DFT results

Q: What does rMS-RPBEl give for trigonal BaCa2ScTi2O9 [P-3m1] (remark: doubtful: the cell and its end members may not have kept one structure)?
A: The formation energy referenced to the P-3m1 phases of Ba3ScTi2O9 and Ca3ScTi2O9 is 10.07 meV per atom.

Task: estimate the r2SCAN+rVV10 result for a neutral Mn vacancy in tetragonal MnIr7 [I4/mmm] (Ir-rich environment, 32 atoms per supercell) (remark: doubtful: it includes the strain energy of another functional's geometry).
Answer: defect formation enthalpy ΔHf 1.98 eV

Q: What does SevenNet-0 (machine-learned potential) give for monoclinic Pb4CdSeS2Te2 [C2/m]?
A: The vt (polycrystal) is 1.388 km/s and the θD^el is 150.4 K.

Task: estimate the optPBE-vdW result for a slab cut parallel to the (11-20) plane of ordered Hf0.5Ti0.5Ni (roughly 8 angstroms thick, using the ordered phase's crystallographic axes, outermost nickel atoms replaced by platinum).
Answer: average DOS within approximately ±0.2 eV of the Fermi level 0.938 states/eV per atom

Task: estimate the rVV10 result for a neutral native In interstitial in tetragonal ordered In0.8Al0.2Sb [I-4] (40-atom supercell, referenced to the pure elements) (remark: doubtful: it includes the strain energy of another functional's geometry).
Answer: defect formation enthalpy ΔHf 1.58 eV

Q: What does rev-vdW-DF2 give for the rhombohedral Ru(0001) surface [R-3m] (17.1 Å thick)?
A: The surface energy σ is 2.87 J/m^2.

Q: What does DFT-PBEsol give for a neutral As vacancy (site 1 of 2) in monoclinic ordered In0.5Ga0.5P0.25As0.75 [C2] (32-atom supercell, referenced to the pure elements)?
A: The defect formation enthalpy ΔHf is 2.53 eV.

Q: What does HISS give for the (11-20) surface of CsLaSTe [R3m] (11.2 Å film)?
A: The E_vac − E_VBM is 4.57 eV.

Q: What does DFT-HSE06 give for tetragonal PtCd4 [I4/m]?
A: The calculated energy band gap is 0.00 eV.

Q: What does DFT-r2SCAN give for tetragonal La2PoTe [P4/mmm]?
A: The mean atomic volume is 35.5 A^3/atom.

Q: What does HISS give for a neutral C vacancy (next to 4 Hf and 2 Ti) in tetragonal HfTi2C2N [I4mm] (30 atoms/cell)?
A: The average DOS within approximately ±0.4 eV of the Fermi level is 0.203 states/eV per atom.

Q: What does r2SCAN+rVV10 give for a substitutional Mo impurity at the Mn site in tetragonal V2CrMn [P4/mmm] (1 out of 8)?
A: The ΔE_sub is 0.55 eV.

Q: What does DFT-r2SCAN give for Hg2SiTe4 [I-42m]?
A: The average electron effective mass is 0.12 mₑ.

Q: What does HSE06+D3(BJ) give for triclinic ordered Sb2SSe0.5Te1.5 [P1]?
A: The calculated largest eigenvalue gap in the neighborhood of the Fermi level is 0.935 eV and the calculated E_LUMO − E_HOMO is 0.935 eV.

Task: estimate the DFT-PBEsol result for a neutral Co vacancy in Y2RhCoC [P4/mmm] (30-atom cell).
Answer: average DOS within approximately ±0.4 eV of the Fermi level 0.655 states/eV per atom

Task: estimate the HISS result for the (11-20) surface of La3Bi2S [P-3m1] (6.7 Å film).
Answer: E_vac − EF 3.30 eV

Q: What does PET-OMat-S (machine-learned potential) give for the (100) surface of TaMo2Si6 [C2/m] (17.8 Å film)?
A: The surface energy σ is 2.39 J/m^2.

Q: What does WC give for a substitutional Ag impurity at the Mo site in hexagonal Mg2Mo3O8 [P6_3mc] (1 out of 6) (remark: doubtful: it includes the strain energy of another functional's geometry)?
A: The ΔE_sub is 5.31 eV.

Q: What does DFT-r2SCAN give for a substitutional Cu impurity at the Cd site in chalcopyrite CdGeAs2 (25% Cu-doped)?
A: The cell parameter a is 5.871 Å, the c-axis lattice parameter is 11.26 Å, the avg. dopant–NN distance (4 neighbors) is 2.403 Å and the ΔV_atom/V_atom is -4.162 %.

Q: What does LAK give for the orthorhombic Pb2CdS3(001) surface [Immm] (18.2 Å thick)?
A: The calculated energy band gap is 1.11 eV.

Q: What does PET-OMat-S (machine-learned potential) give for monoclinic Sr8Te3SeH8 [C2/m]?
A: The bulk modulus B is 35 GPa.

Task: estimate the DFT-PBEsol result for a neutral Zn vacancy in tetragonal Sr2AgZn [P4/mmm] (32 atoms/cell).
Answer: average DOS within approximately ±0.4 eV of the Fermi level 0.753 states/eV per atom

Task: estimate the DFT (LDA) result for the orthorhombic CaLa2Ni2(100) surface [Cmmm] (6.2 Å thick) (remark: doubtful: it includes the strain energy of another functional's geometry).
Answer: surface energy σ 0.97 J/m^2

Task: estimate the DFT-HSE06 result for a neutral Hg-on-Cd antisite defect (site 4 of 5) in triclinic ordered Cd0.625Hg0.25Zn0.125S [P1] (32-atom supercell, referenced to the pure elements).
Answer: defect formation enthalpy ΔHf 1.09 eV